Simulation summary

| crystal | case | theory | remark | result |
|---|---|---|---|---|
| bare Cu(110) slab | reaction Hf(NMe2)4 → Hf(NMe2)3* + NMe2* (Hf(NMe2)4 = tetrakis(dimethylamido)hafnium) at a full inhibitor layer of aniline (bound by aniline → C6H6N* + ½ H2; 3.7 per nm²), A = 1.08 nm², P = 10 Pa | transition-state theory on optB88-vdW//r2SCAN+rVV10 | not checked against measurements; an unconfirmed saddle; the product can fall back, so it assumes a further step that takes 1 s; with estimated vibrations | log10 of the net rate per site in s⁻¹ at 150 °C, ignoring competing reactions -25.2; log10 of the net rate per site in s⁻¹ at 250 °C, ignoring competing reactions -23.5; log10 of the net rate per site in s⁻¹ at 350 °C, ignoring competing reactions -22.7 |
| bare Ru(0001) | reaction [C12H28NSi]* + HfCl4 → Cl* + [C12H28NSi]HfCl3* at a full inhibitor layer of (dimethylamino)dimethyl(octyl)silane (bound by SiMe2(nOct)(NMe2) → SiC12H28N* + ½ H2; 1.9 per nm²), less one molecule per cell,, 1.57 nm² cell, gas at 10 Pa | transition-state theory on optB88-vdW//r2SCAN+rVV10 | not checked against measurements; from a constrained structure, not a true saddle; the product can fall back, so it assumes a further step that takes 1 s; the reference layer relaxed to a lower form; with estimated vibrations | log10 of the net rate per site in s⁻¹ at 150 °C, ignoring competing reactions -9.7; log10 of the net rate per site in s⁻¹ at 250 °C, ignoring competing reactions -10.3; log10 of the net rate per site in s⁻¹ at 350 °C, ignoring competing reactions -10.8 |
| bare W(110) slab | reaction Hf(NMe2)4 → Hf(NMe2)3* + NMe2* (Hf(NMe2)4 = tetrakis(dimethylamido)hafnium) at a full inhibitor layer of octylphosphonic acid (bound by OctPO3H2 → PC8H18O3* + ½ H2; 5.4 per nm²), A = 1.48 nm², P = 10 Pa | transition-state theory on optB88-vdW//r2SCAN+rVV10 | not checked against measurements; a surface atom is drawn up, over an unknown barrier; from a constrained structure, not a true saddle; its electronic state is in doubt; the final products' energy is unknown; the inhibitors move aside, over an unknown barrier; with estimated vibrations | log10 of the net rate per site in s⁻¹ at 150 °C, ignoring competing reactions -181.8; log10 of the net rate per site in s⁻¹ at 250 °C, ignoring competing reactions -148.4; log10 of the net rate per site in s⁻¹ at 350 °C, ignoring competing reactions -125.7 |
| a-HfO2 (6.7 OH/nm²) | reaction O-H* + GaCl3 → O-GaCl2* + HCl at a full inhibitor layer of (dimethylamino)trimethylsilane (bound by SiMe3(NMe2) + H* → SiC3H9* + C2H7N; 2.5 per nm²), A = 1.19 nm², P = 10 Pa | transition-state theory on optB88-vdW//r2SCAN+rVV10 | not checked against measurements; from a constrained structure, not a true saddle; one patch of a glass that a learned potential made; the top may be a constrained point on the way into the layer; with estimated vibrations | log10 of the net rate per site in s⁻¹ at 150 °C, ignoring competing reactions -3.6; log10 of the net rate per site in s⁻¹ at 250 °C, ignoring competing reactions -0.4; log10 of the net rate per site in s⁻¹ at 350 °C, ignoring competing reactions 1.6 |
| bare TiN(100) | reaction Ru(cymene)(chd) → Ru(chd)* + cymene* (Ru(cymene)(chd) = (1,3-cyclohexadiene)(p-cymene)ruthenium) at a full inhibitor layer of butanethiol (bound by BuSH → C4H9S* + ½ H2; 5.6 per nm²), less one molecule per cell,, 1.78 nm² cell, gas at 10 Pa | transition-state theory on optB88-vdW//r2SCAN+rVV10 | not checked against measurements; a surface atom is drawn up, over an unknown barrier; from a constrained structure, not a true saddle; its electronic state is in doubt; the final products' energy is unknown; the reference layer relaxed to a lower form; with estimated vibrations | log10 of the net rate per site in s⁻¹ at 150 °C, ignoring competing reactions -74.0; log10 of the net rate per site in s⁻¹ at 250 °C, ignoring competing reactions -60.3; log10 of the net rate per site in s⁻¹ at 350 °C, ignoring competing reactions -51.0 |
| unpassivated (111)-oriented CoSi2 with a terminal Si-Co-Si trilayer | reaction C4H9S* → C4H8 + SH* at a full inhibitor layer of butanethiol (bound by BuSH → C4H9S* + H*; 3.6 per nm²), simulation cell cross-section 1.10 nm² | transition-state theory on r2SCAN+rVV10 | this method missed its lab check on layers' densities and losses; a higher saddle may lie on the way; a structure isn't fully relaxed; the loss may only thin the layer | log10 of the net rate per site in s⁻¹ at 150 °C, ignoring competing reactions -5.3; log10 of the net rate per site in s⁻¹ at 250 °C, ignoring competing reactions -1.6; log10 of the net rate per site in s⁻¹ at 350 °C, ignoring competing reactions 0.9; log10 of the net rate per site in s⁻¹ at 450 °C, ignoring competing reactions 2.6 |
| a-Al2O3 (7.2 OH/nm²) | reaction WF6 → WF5* + F* at a full inhibitor layer of bis(dimethylamino)dimethylsilane (bound by SiMe2(NMe2)2 + H* → SiC4H12N* + C2H7N; 1.8 per nm²), A = 1.11 nm², P = 10 Pa | transition-state theory on HSE06-D3(BJ)//r2SCAN+rVV10 | not checked against measurements; a product has no bond to the surface, and might desorb; a surface atom is drawn up, over an unknown barrier; from a constrained structure, not a true saddle; one patch of a glass that a learned potential made; other bonds change too; the slab has a lower form; the top may be a constrained point on the way into the layer; with estimated vibrations | log10 of the net rate per site in s⁻¹ at 250 °C, ignoring competing reactions 0.0; log10 of the net rate per site in s⁻¹ at 400 °C, ignoring competing reactions -0.2; log10 of the net rate per site in s⁻¹ at 550 °C, ignoring competing reactions -0.4 |
| methylated amorphous SiO2 (a model of SiOCH), with 2.8 Si-CH3 and 1.4 OH per nm² | reaction [C4H10O3P]* + Ru(PhEt)(Et-chd) → [C4H10O3P]Ru(PhEt)* + Et-chd (Ru(PhEt)(Et-chd) = (1-ethyl-1,4-cyclohexadiene)(ethylbenzene)ruthenium) at a full inhibitor layer of butylphosphonic acid (bound by BuPO3H2 + OH* → PC4H10O3* + H2O; 0.7 per nm²), 1.45 nm² cell, gas at 10 Pa | transition-state theory on HSE06-D3(BJ)//r2SCAN+rVV10 | not checked against measurements; from a constrained structure, not a true saddle; one patch of a glass that a learned potential made; the constraint may raise the top; the products lie above the transition state; the slab may have a lower form; with estimated vibrations | log10 of the net rate per site in s⁻¹ at 150 °C, ignoring competing reactions -25.7; log10 of the net rate per site in s⁻¹ at 250 °C, ignoring competing reactions -21.2; log10 of the net rate per site in s⁻¹ at 350 °C, ignoring competing reactions -18.2 |
| AlN(0001) surface (3/4 ML NH2 + 1/4 ML NH3 atop Al) bearing N-MoOF3* formed from N-H* and MoOF4 with release of HF | reaction MoOF3* + H2 → MoHF3(OH)*, A = 1.00 nm², P = 10 Pa | transition-state theory on HSE06-D3(BJ)//r2SCAN+rVV10 | not checked against measurements; the adsorbed and transition states count from slightly different forms of the surface; the polar slab has an unscreened field; the precursor's own reaction is doubtful; the product can fall back, so it assumes a further step that takes 1 s; the reference surface relaxed to a lower form; with estimated vibrations | log10 of the net rate per site in s⁻¹ at 150 °C, ignoring competing reactions -20.9; log10 of the net rate per site in s⁻¹ at 250 °C, ignoring competing reactions -19.1; log10 of the net rate per site in s⁻¹ at 350 °C, ignoring competing reactions -17.9; log10 of the net rate per site in s⁻¹ at 450 °C, ignoring competing reactions -17.1 |
| a-Ta2O5 (4.7 OH/nm²) | reaction O-H* + Ru(PhEt)(Et-chd) → O-Ru(Et-chd)(PhEt·H)* (Ru(PhEt)(Et-chd) = (1-ethyl-1,4-cyclohexadiene)(ethylbenzene)ruthenium), A = 1.27 nm², P = 10 Pa | transition-state theory on HSE06-D3(BJ)//r2SCAN+rVV10 | r2SCAN+rVV10 missed its lab check on sticking probabilities; a lower path may exist; one patch of a glass that a learned potential made; the path runs on past a lower product; the product can fall back, so it assumes a further step that takes 1 s; the slab has a lower form; with estimated vibrations | log10 of the net rate per site in s⁻¹ at 150 °C, ignoring competing reactions -10.4; log10 of the net rate per site in s⁻¹ at 250 °C, ignoring competing reactions -8.8; log10 of the net rate per site in s⁻¹ at 350 °C, ignoring competing reactions -9.4; log10 of the net rate per site in s⁻¹ at 450 °C, ignoring competing reactions -10.3 |
| rutile SnO2(110) terminated by 4.7 terminal and 4.7 bridging OH groups per nm² | reaction O-[C3H9Si]* + MoO2Cl2 → O-MoO2Cl* + [C3H9Si]Cl at a full inhibitor layer of (dimethylamino)trimethylsilane (bound by SiMe3(NMe2) + H* → SiC3H9* + C2H7N; 2.3 per nm²), A = 1.29 nm², P = 10 Pa | transition-state theory on optB88-vdW//r2SCAN+rVV10 | not checked against measurements; an unconfirmed saddle; sensitive to the slab's thickness; with estimated vibrations | log10 of the net rate per site in s⁻¹ at 250 °C, ignoring competing reactions -18.9; log10 of the net rate per site in s⁻¹ at 400 °C, ignoring competing reactions -14.7; log10 of the net rate per site in s⁻¹ at 550 °C, ignoring competing reactions -12.0 |
| bare Mo(110) slab | reaction MoOF4 → MoOF3* + F* at a full inhibitor layer of acetic acid (bound by AcOH → C2H3O* + O* + ½ H2; 3.9 per nm²), A = 1.54 nm², P = 10 Pa | transition-state theory on r2SCAN+rVV10 | not checked against measurements; the product can fall back, so it assumes a further step that takes 1 s; with estimated vibrations | log10 of the net rate per site in s⁻¹ at 250 °C, ignoring competing reactions -1.2; log10 of the net rate per site in s⁻¹ at 400 °C, ignoring competing reactions -1.0; log10 of the net rate per site in s⁻¹ at 550 °C, ignoring competing reactions -2.4 |